First-principles data

orthorhombic ErNiC2 [Amm2]
functional: r²SCAN
modulus of rigidity: 109 GPa
modulus of elasticity in tension: 271 GPa
Poisson's ratio σ: 0.24
crystal density: 8.86 g/cm³
bulk modulus of elasticity: 166 GPa
A^U: 0.41

β-TiFeH [Pmma]
functional: r²SCAN
modulus of rigidity: 88.6 GPa
modulus of elasticity in tension: 218 GPa
Poisson's ratio σ: 0.23
crystal density: 5.94 g/cm³
bulk modulus of elasticity: 134 GPa
A^U: 0.13

tetragonal CrTiWO6 [P4_2nm]
functional: r2SCAN+U
modulus of rigidity: 118 GPa
modulus of elasticity in tension: 305 GPa
Poisson's ratio σ: 0.29
crystal density: 6.62 g/cm³
bulk modulus of elasticity: 241 GPa
A^U: 1.2

tetragonal Y2Nb2GeSi [P4mm]
functional: r²SCAN
modulus of rigidity: 55.5 GPa
modulus of elasticity in tension: 142 GPa
Poisson's ratio σ: 0.28
crystal density: 6.11 g/cm³
bulk modulus of elasticity: 106 GPa
A^U: 2.5

ZrSnSeS3 [Pmn21]
functional: r2SCAN+rVV10
modulus of rigidity: 19.5 GPa
modulus of elasticity in tension: 49.1 GPa
Poisson's ratio σ: 0.26
crystal density: 4.42 g/cm³
bulk modulus of elasticity: 26.0 GPa
A^U: 4.5

NiPt2Cu2 [C2/m]
functional: r²SCAN
modulus of rigidity: 62.8 GPa
modulus of elasticity in tension: 171 GPa
Poisson's ratio σ: 0.36
crystal density: 14.7 g/cm³
bulk modulus of elasticity: 206 GPa
A^U: 1.3

orthorhombic ScTiIr [Pnma]
functional: r²SCAN
modulus of rigidity: 38.2 GPa
modulus of elasticity in tension: 105 GPa
Poisson's ratio σ: 0.37
crystal density: 8.69 g/cm³
bulk modulus of elasticity: 137 GPa
A^U: 0.12

durangite (NaAl(AsO4)F)
functional: r²SCAN
modulus of rigidity: 64.6 GPa
modulus of elasticity in tension: 161 GPa
Poisson's ratio σ: 0.25
crystal density: 3.91 g/cm³
bulk modulus of elasticity: 102 GPa
A^U: 0.74
experiment: density 3.9 g/cm³ (durangite, single crystal, approximate, from specific gravity)

triclinic CuSn(BO3)2 [P-1]
functional: r²SCAN
modulus of rigidity: 72.3 GPa
modulus of elasticity in tension: 187 GPa
Poisson's ratio σ: 0.29
crystal density: 5.15 g/cm³
bulk modulus of elasticity: 133 GPa
A^U: 1.4

hexagonal Hf3Ru3GeAs2 [P-62m]
functional: r²SCAN
modulus of rigidity: 93.2 GPa
modulus of elasticity in tension: 243 GPa
Poisson's ratio σ: 0.31
crystal density: 12.2 g/cm³
bulk modulus of elasticity: 210 GPa
A^U: 0.05

triclinic CdCON2H4Cl2 [P-1]
functional: r2SCAN+rVV10
modulus of rigidity: 8.2 GPa
modulus of elasticity in tension: 21.6 GPa
Poisson's ratio σ: 0.32
crystal density: 2.88 g/cm³
bulk modulus of elasticity: 15.8 GPa
A^U: 3.6

monoclinic C10H13ClO2 [P2_1]
functional: r2SCAN+rVV10
modulus of rigidity: 4.5 GPa
modulus of elasticity in tension: 12.0 GPa
Poisson's ratio σ: 0.34
crystal density: 1.43 g/cm³
bulk modulus of elasticity: 12.2 GPa
A^U: 2.4

orthorhombic Ba2Zn2Bi3 [Cmcm]
functional: r2SCAN+rVV10
modulus of rigidity: 16.4 GPa
modulus of elasticity in tension: 42.8 GPa
Poisson's ratio σ: 0.31
crystal density: 7.83 g/cm³
bulk modulus of elasticity: 36.6 GPa
A^U: 0.85

tetragonal CsCoC4O4 [I-4]
functional: r²SCAN
modulus of rigidity: 4.5 GPa
modulus of elasticity in tension: 11.9 GPa
Poisson's ratio σ: 0.33
crystal density: 2.72 g/cm³
bulk modulus of elasticity: 11.4 GPa
A^U: 0.09

Zn3Fe2O7 [Cmc21]
functional: r2SCAN+U
modulus of rigidity: 69.7 GPa
modulus of elasticity in tension: 184 GPa
Poisson's ratio σ: 0.32
crystal density: 5.87 g/cm³
bulk modulus of elasticity: 171 GPa
A^U: 0.08

HfZrCS [P63mc]
functional: r²SCAN
modulus of rigidity: 126 GPa
modulus of elasticity in tension: 306 GPa
Poisson's ratio σ: 0.21
crystal density: 8.58 g/cm³
bulk modulus of elasticity: 178 GPa
A^U: 0.07